First-principles data

Hf4PtZn in Cmmm, orthorhombic by HSE06 → lowest optical phonon at the zone centre (negative if imaginary) 36.30 cm⁻¹
Mg5HgO6 in P2/m by PBEsol → lowest optical phonon at the zone centre (negative if imaginary) 82.82 cm⁻¹, mean electronic relative permittivity 4.097, mean lattice thermal conductivity at 300 K 4.697 W/(m K), mean lattice thermal conductivity at 300 K with a single isotope of each element 4.761 W/(m K), long-wavelength refractive index (mean over directions) 2.024
Ti2Sn in P6_3/mmc, hexagonal, at 4 GPa by PET-MAD-S 1.6 (machine-learned potential) → lowest optical phonon at the zone centre (negative if imaginary) 93.14 cm⁻¹
Ca5B3O9F in Cm, monoclinic, +1.5% uniaxial strain along [010] by r²SCAN → lowest optical phonon at the zone centre (negative if imaginary) 40.58 cm⁻¹, mean electronic relative permittivity 2.781, long-wavelength refractive index (mean over directions) 1.668
In4AlGaP2As4 in Cm, monoclinic, +0.75% biaxial strain in the (001) plane by PBEsol → lowest optical phonon at the zone centre (negative if imaginary) 41.99 cm⁻¹
LaZrCu2Sb2 in P-3m1, trigonal by PBEsol → lowest optical phonon at the zone centre (negative if imaginary) 71.46 cm⁻¹, resistivity from phonons at 300 K (in the basal plane) 55.47 μΩ cm, resistivity from phonons at 300 K (along c) 48.10 μΩ cm, electron-phonon coupling constant λ 0.380, electrons' mean free path at 300 K 5.012 nm
Sc3AsS2Se4 in Cm, monoclinic, +0.75% uniaxial strain along [010] by HSE06+D3(BJ) → lowest optical phonon at the zone centre (negative if imaginary) 70.86 cm⁻¹
LaYGa2Al2 in P-3m1, trigonal by PBEsol → lowest optical phonon at the zone centre (negative if imaginary) 47.63 cm⁻¹, resistivity from phonons at 300 K (in the basal plane) 31.48 μΩ cm, resistivity from phonons at 300 K (along c) 88.89 μΩ cm, electron-phonon coupling constant λ 0.514, electrons' mean free path at 300 K 4.536 nm
In3Ga4P7 in R3m, rhombohedral by r²SCAN → lowest optical phonon at the zone centre (negative if imaginary) 37.42 cm⁻¹, mean lattice thermal conductivity at 300 K 35.62 W/(m K), lattice thermal conductivity across the c axis at 300 K 39.85 W/(m K), lattice thermal conductivity along the c axis at 300 K 27.15 W/(m K), mean lattice thermal conductivity at 300 K with a single isotope of each element 36.61 W/(m K)
ScHf4Ti in Amm2, orthorhombic, +2.4% biaxial strain in the (100) plane, other dimensions held by r²SCAN → lowest optical phonon at the zone centre (negative if imaginary) 92.45 cm⁻¹
KSbTe2 in P4mm, tetragonal by r²SCAN → lowest optical phonon at the zone centre (negative if imaginary) -106.8 cm⁻¹
Li2MgCdBiSb in Pmm2, +3.6% shear strain between [001] and [100] by r²SCAN → lowest optical phonon at the zone centre (negative if imaginary) 50.82 cm⁻¹